* substitutional antimony on an tantalum site in a-Ta₅₀C₂₅N₂₅, mean across local environments, one per site: PBEsol on r²SCAN geometries (remark: not checked against measurements; a learned potential made the glass; only 1 site gave a value; sites were chosen for an easy hop of the host's atom) energy barrier for hopping into an adjacent Ta vacancy 0.51 eV